First-principles data

Formula & Theory & Remark & d$_{min}$(Rh_ads-Rh_surf) [Å] & d$_{min}$(C–Rh), adsorbate C to surface Rh [Å] & d$_{min}$(H–Rh), adsorbate H to surface Rh [Å] & Maximum Rh–C bond distance in the adsorbate [Å] & Maximum C–O bond distance in the adsorbate [Å] \\
\hline
RhH(CO)$_{4}$(ads) on Rh(111) & rev-vdW-DF2 & a bond is so stretched that an adsorbate may be little more than its pieces; some starts fell apart, so it may be short-lived & 2.70 & 1.98 & 1.78 & 2.09 & 1.18 \\